First-principles data

| Formula | Case | Functional | Remark | In 1s binding energy shift in the initial-state approximation, relative to the In mean in the pristine film [eV] | Initial-state In 1s core-level shift (CLS) from the same atom's binding energy in the pristine structure [eV] |
|---|---|---|---|---|---|
| underdense amorphous InGaZnO4 of density 5.53 g/cm³ | In atom (bonded to 4 O; to 5 O without the defect; 1.93 Å from the defect) at an O vacancy (charge 0; the missing O was bonded to 1 In, 1 Ga and 1 Zn; nearest metals Zn at 1.4 Å, Ga at 1.7 Å, In at 1.9 Å, Zn at 2.8 Å and Zn at 3.4 Å) | r2SCAN | not checked against measurements; a learned potential made the glass; with the core hole its sign may differ | 0.41 | 0.50 |
| a-In–Ga–Zn–O with cation ratio In:Ga:Zn = 4:2:3 | In atom (bonded to 6 O; 3.03 Å from the defect) at interstitial H (charge +1; as a hydroxyl; nearest metals Zn at 2.3 Å, Zn at 2.4 Å, Zn at 2.4 Å, In at 2.5 Å and Ga at 3.0 Å) | r2SCAN | not checked against measurements; a learned potential made the glass; without the cell's charged background, about 0.2 eV higher per unit of positive charge; with the core hole its sign may differ | 0.07 | 0.04 |
| amorphous ternary oxide containing indium and zinc in a mole ratio of 1 to 1 | In atom (bonded to 4 O; to 5 O without the defect; 2.59 Å from the defect) at interstitial H (charge -1; as a hydroxyl; nearest metals Zn at 2.5 Å, Zn at 2.5 Å, Zn at 2.6 Å, In at 2.6 Å and In at 2.6 Å) | r2SCAN | not checked against measurements; a learned potential made the glass; metals trap two of the electrons, and in HSE06 such forms are almost never as stable as charge +1; without the cell's charged background, about 0.2 eV higher per unit of positive charge; with the core hole its sign may differ | -0.22 | 0.24 |
| a-In–Ga–Zn–O with cation ratio In:Ga:Zn = 10:1:1 | In atom (neighbours O at 2.12, 2.15, 2.16, 2.22, 2.38 and 2.63 Å; nearest metal Ga at 3.00 Å; 2.86 Å from the defect) at an O vacancy (charge +2; the missing O was bonded to 3 In; nearest metals In at 2.4 Å, In at 2.6 Å, In at 2.9 Å, In at 2.9 Å and Zn at 3.2 Å) | r2SCAN | not checked against measurements; a learned potential made the glass; without the cell's charged background, about 0.2 eV higher per unit of positive charge; with the core hole its sign may differ | 1.04 | 0.66 |
| a-In–Ga–Zn–O with cation ratio In:Ga:Zn = 1:3:2 | In atom (with a share of the trapped electrons; neighbours O at 2.07, 2.20, 2.28 and 2.44 Å; nearest metal Ga at 2.57 Å; 2.84 Å from the defect) at interstitial H (charge -1; as a hydroxyl; nearest metals Ga at 2.4 Å, Ga at 2.5 Å, Zn at 2.6 Å, Zn at 2.7 Å and In at 2.8 Å) | r2SCAN | not checked against measurements; a learned potential made the glass; metals trap two of the electrons, and in HSE06 such forms are almost never as stable as charge +1; without the cell's charged background, about 0.2 eV higher per unit of positive charge; with the core hole its sign may differ | 0.24 | 0.27 |
| amorphous In-Ga-Zn oxide (In:Ga:Zn = 3:1:2) | In atom (bonded to 5 O; 2.66 Å from the defect) at interstitial H (charge +1; as a hydroxyl; nearest metals Zn at 2.4 Å, In at 2.7 Å, In at 2.7 Å, In at 2.7 Å and Ga at 3.4 Å) | r2SCAN | not checked against measurements; a learned potential made the glass; without the cell's charged background, about 0.2 eV higher per unit of positive charge; with the core hole its sign may differ | 0.24 | 0.33 |
| amorphous ternary oxide containing indium and zinc in a mole ratio of 5 to 1 | In atom (neighbours O at 2.05, 2.07, 2.09 and 2.11 Å; H at 1.93 Å; nearest metal Zn at 3.11 Å; 1.93 Å from the defect) at interstitial H (charge -1; as H on metal; nearest metals In at 1.9 Å, In at 2.3 Å, Zn at 2.6 Å, Zn at 2.9 Å and In at 3.2 Å) | r2SCAN | not checked against measurements; a learned potential made the glass; usually not the lowest form at this charge; without the cell's charged background, about 0.2 eV higher per unit of positive charge; with the core hole its sign may differ | -0.71 | -0.19 |
| amorphous In-Ga-Zn oxide (In:Ga:Zn = 2:1:2) | In atom (bonded to 6 O; 3.78 Å from the defect) at an O vacancy holding one H (charge +1; as H on metal; the missing O was bonded to 1 In, 1 Ga and 1 Zn; nearest metals Ga at 1.6 Å, Zn at 2.0 Å, In at 2.4 Å, Zn at 3.5 Å and Zn at 3.7 Å) | r2SCAN | not checked against measurements; a learned potential made the glass; without the cell's charged background, about 0.2 eV higher per unit of positive charge; with the core hole its sign may differ | -0.15 | -0.07 |
| a-In–Ga–Zn–O with cation ratio In:Ga:Zn = 4:1:1 | In atom (bonded to 6 O; 3.42 Å from the defect) at an O vacancy (charge +2; the missing O was bonded to 2 In and 2 Zn; nearest metals In at 2.0 Å, Zn at 2.4 Å, In at 2.7 Å, Zn at 2.8 Å and In at 3.4 Å) | r2SCAN | not checked against measurements; a learned potential made the glass; includes a lasting rearrangement of the glass; without the cell's charged background, about 0.2 eV higher per unit of positive charge; with the core hole its sign may differ | 0.03 | -0.11 |
| amorphous In2O3 | In atom (neighbours O at 2.09, 2.23, 2.24, 2.34 and 2.58 Å; H at 1.83 Å; nearest metal In at 3.19 Å; 1.83 Å from the defect) at an O vacancy holding one H (charge -1; as H on metal; the missing O was bonded to 3 In; nearest metals In at 1.4 Å, In at 1.9 Å, In at 2.3 Å, In at 3.1 Å and In at 3.8 Å) | r2SCAN | not checked against measurements; a learned potential made the glass; metals trap two of the electrons, and in HSE06 such forms are almost never as stable as charge +1; without the cell's charged background, about 0.2 eV higher per unit of positive charge; with the core hole its sign may differ | 0.43 | 0.22 |
| amorphous In-Ga-Zn oxide (In:Ga:Zn = 2:1:1) | In atom (bonded to 6 O; 3.38 Å from the defect) at interstitial H (charge -1; as H on metal; nearest metals Zn at 1.6 Å, In at 1.8 Å, In at 3.2 Å, In at 3.4 Å and Ga at 3.5 Å) | r2SCAN | not checked against measurements; a learned potential made the glass; usually not the lowest form at this charge; includes a lasting rearrangement of the glass; without the cell's charged background, about 0.2 eV higher per unit of positive charge; with the core hole its sign may differ | -0.09 | -0.01 |
| amorphous ternary oxide containing indium and gallium in a mole ratio of 3 to 1 | In atom (bonded to 5 O; to 6 O without the defect; 2.68 Å from the defect) at an O vacancy holding one H (charge +1; as H on metal; the missing O was bonded to 2 In and 2 Ga; nearest metals Ga at 2.0 Å, In at 2.1 Å, Ga at 2.3 Å, In at 2.7 Å and Ga at 3.3 Å) | r2SCAN | not checked against measurements; a learned potential made the glass; without the cell's charged background, about 0.2 eV higher per unit of positive charge; with the core hole its sign may differ | 0.11 | 0.07 |